* am-InGaZnO4, Zn atom (bonded to 4 O; 3.88 Å from the defect) at interstitial H (charge -1; as H on metal; nearest metals Zn at 1.7 Å, In at 1.9 Å, Zn at 2.6 Å, Zn at 3.4 Å and Ga at 3.4 Å): DFT-r2SCAN (remark: such values missed their lab check; a learned potential made the glass; usually not the lowest form at this charge) quadrupole coupling C_Q of ⁶⁷Zn -9.5 MHz, field-gradient asymmetry η 0.67